r2SCAN gives monoclinic Ho8Rh5C12 (C2/m) a single-crystal elastic constant C11 of 264 GPa, a single-crystal elastic constant C12 of 62.1 GPa, a single-crystal elastic constant C13 of 114 GPa, a single-crystal elastic constant C22 of 192 GPa, a single-crystal elastic constant C23 of 65.5 GPa and a single-crystal elastic constant C33 of 213 GPa.
r2SCAN+U predicts that monoclinic Y5W2O12 (C2/m) has a single-crystal elastic constant C11 of 303 GPa, a single-crystal elastic constant C12 of 103 GPa, a single-crystal elastic constant C13 of 126 GPa, a single-crystal elastic constant C22 of 323 GPa, a single-crystal elastic constant C23 of 90.7 GPa and a single-crystal elastic constant C33 of 293 GPa.
r2SCAN+U gives triclinic LiV(PO4)F (P-1) a single-crystal elastic constant C45 of 7.5 GPa, a single-crystal elastic constant C46 of 9.4 GPa and a single-crystal elastic constant C56 of 9.9 GPa.
r2SCAN gives orthorhombic Ca2RhPtP2 (Pmc21) a single-crystal elastic constant C44 of 42.2 GPa, a single-crystal elastic constant C55 of 39.4 GPa and a single-crystal elastic constant C66 of 28.6 GPa.
r2SCAN predicts that monoclinic CaAg2RhF8 (P2/m) has a single-crystal elastic constant C44 of 17.5 GPa, a single-crystal elastic constant C55 of 18.6 GPa, a single-crystal elastic constant C66 of 25.9 GPa, a single-crystal elastic constant C15 of -7.9 GPa, a single-crystal elastic constant C25 of -1.4 GPa and a single-crystal elastic constant C35 of -0.1 GPa.
r2SCAN gives monoclinic BaB2O3(OH)2 (P2/c) a single-crystal elastic constant C44 of 37.4 GPa, a single-crystal elastic constant C55 of 48.4 GPa, a single-crystal elastic constant C66 of 36.3 GPa, a single-crystal elastic constant C15 of -3.4 GPa, a single-crystal elastic constant C25 of -12.8 GPa and a single-crystal elastic constant C35 of 3.6 GPa.
r2SCAN gives tetragonal Y2Ni4ZnGe3 (P-4m2) a single-crystal elastic constant C11 of 216 GPa, a single-crystal elastic constant C12 of 59.4 GPa, a single-crystal elastic constant C13 of 115 GPa, a single-crystal elastic constant C33 of 183 GPa, a single-crystal elastic constant C44 of 59.8 GPa and a single-crystal elastic constant C66 of 35.8 GPa.
r2SCAN predicts that orthorhombic HfCo6Al5 (Cmmm) has a single-crystal elastic constant C44 of 125 GPa, a single-crystal elastic constant C55 of 130 GPa and a single-crystal elastic constant C66 of 79.1 GPa.